Computed values

r²SCAN+U shifted to the HSE06 gap run on potassium strontium molybdenum fluoride (KSrMoF₆) [P3̄1c, #163] finished: refractive index extrapolated to infinite wavelength = 1.47, optical dielectric constant = 2.16, 589 nm refractive index = 1.48, static electronic birefringence = 0.031, birefringence (λ = 589 nm) = 0.033, Abbe number V_d = 67
r²SCAN shifted to the HSE06 gap run on magnesium gallium sulfide (Mg₃Ga₂S₆) [R3, #146] finished: refractive index extrapolated to infinite wavelength = 2.10, optical dielectric constant = 4.42, 589 nm refractive index = 2.18, static electronic birefringence = 0.010, birefringence (λ = 589 nm) = 0.016, Abbe number V_d = 19
r²SCAN+rVV10 shifted to the HSE06 gap run on Ag1 Br5 Ge1 K2 [Cmc2₁, #36] finished: refractive index extrapolated to infinite wavelength = 1.99, optical dielectric constant = 3.95, 589 nm refractive index = 2.06, static electronic birefringence = 0.038, birefringence (λ = 589 nm) = 0.046, Abbe number V_d = 18
r²SCAN+rVV10 shifted to the HSE06 gap run on C20H22CuO4 [P-1] finished: refractive index extrapolated to infinite wavelength = 1.83, optical dielectric constant = 3.35, 589 nm refractive index = 1.92, static electronic birefringence = 0.559, birefringence (λ = 589 nm) = 0.690, Abbe number V_d = 11
r²SCAN+rVV10 shifted to the HSE06 gap run on barium titanium sulfide (Ba₂Ti₃S₈) [C2/m, #12] finished: refractive index extrapolated to infinite wavelength = 2.83, optical dielectric constant = 8.03, 589 nm refractive index = 3.52, static electronic birefringence = 0.304, birefringence (λ = 589 nm) = 0.911, optical absorption edge at 1 μm⁻¹ (direct transitions only) = 1.62 eV
r²SCAN shifted to the HSE06 gap run on Ba2YBiO6 [R-3] finished: refractive index extrapolated to infinite wavelength = 2.01, optical dielectric constant = 4.06, 589 nm refractive index = 2.07, static electronic birefringence = 0.015, birefringence (λ = 589 nm) = 0.015, Abbe number V_d = 27
r²SCAN+rVV10 shifted to the HSE06 gap run on Cs5H3Br2 [C2/m] finished: refractive index extrapolated to infinite wavelength = 1.65, optical dielectric constant = 2.73, 589 nm refractive index = 1.69, static electronic birefringence = 0.008, birefringence (λ = 589 nm) = 0.008, Abbe number V_d = 24
r²SCAN shifted to the HSE06 gap run on cesium bismuth uranium oxide (CsBiUO₆) [Imma, #74] finished: refractive index extrapolated to infinite wavelength = 2.10, optical dielectric constant = 4.39, 589 nm refractive index = 2.23, static electronic birefringence = 0.108, birefringence (λ = 589 nm) = 0.174, optical absorption edge at 1 μm⁻¹ (direct transitions only) = 2.72 eV
r²SCAN shifted to the HSE06 gap run on La1 Mg1 Na1 O6 Te1 [P2₁/m, #11] finished: refractive index extrapolated to infinite wavelength = 1.87, optical dielectric constant = 3.50, 589 nm refractive index = 1.90, static electronic birefringence = 0.021, birefringence (λ = 589 nm) = 0.023, Abbe number V_d = 45
r²SCAN+rVV10 shifted to the HSE06 gap run on C₁₁H₁₁F₃O₄ [C2, #5] finished: refractive index extrapolated to infinite wavelength = 1.66, optical dielectric constant = 2.77, 589 nm refractive index = 1.69, static electronic birefringence = 0.078, birefringence (λ = 589 nm) = 0.085, Abbe number V_d = 34
r²SCAN shifted to the HSE06 gap run on ordered Ba₀.₅Ca₀.₅ZrO₃ [Imm2, #44] finished: refractive index extrapolated to infinite wavelength = 2.02, optical dielectric constant = 4.07, 589 nm refractive index = 2.06, static electronic birefringence = 0.005, birefringence (λ = 589 nm) = 0.004, Abbe number V_d = 37
r²SCAN+rVV10 shifted to the HSE06 gap run on barium plutonium bromide (BaPuBr₄) [C2/c, #15] finished: refractive index extrapolated to infinite wavelength = 2.09, optical dielectric constant = 4.38, 589 nm refractive index = 2.41, static electronic birefringence = 0.329, birefringence (λ = 589 nm) = 0.970, optical absorption edge at 1 μm⁻¹ (direct transitions only) = 1.58 eV
r²SCAN shifted to the HSE06 gap run on Be4 Cl1 H7 [Pmn2₁, #31] finished: refractive index extrapolated to infinite wavelength = 1.70, optical dielectric constant = 2.87, 589 nm refractive index = 1.72, static electronic birefringence = 0.023, birefringence (λ = 589 nm) = 0.025, Abbe number V_d = 43
r²SCAN+rVV10 shifted to the HSE06 gap run on C₆H₆BBrO₂ [P1̄, #2] finished: refractive index extrapolated to infinite wavelength = 1.77, optical dielectric constant = 3.15, 589 nm refractive index = 1.82, static electronic birefringence = 0.449, birefringence (λ = 589 nm) = 0.505, Abbe number V_d = 22
r²SCAN shifted to the HSE06 gap run on barium gallium niobium oxide (Ba₂GaNbO₆) [R3̄m, #166] finished: refractive index extrapolated to infinite wavelength = 2.07, optical dielectric constant = 4.29, 589 nm refractive index = 2.12, static electronic birefringence = 0.033, birefringence (λ = 589 nm) = 0.037, Abbe number V_d = 32
r²SCAN+U shifted to the HSE06 gap run on potassium magnesium chromium fluoride (K₂MgCrF₆) [I4/mmm, #139] finished: refractive index extrapolated to infinite wavelength = 1.43, optical dielectric constant = 2.06, 589 nm refractive index = 1.44, static electronic birefringence = 0.000, birefringence (λ = 589 nm) = 0.001, Abbe number V_d = 96